At the PET-MAD-S 1.6 (machine-learned potential) level, InGa4PAs4 [Imm2] shows a cell volume per atom of 23.3 Å³/atom.
At the GGA-PBEsol level, TaWN [P4/nmm] shows a cell volume per atom of 12.3 Å³/atom.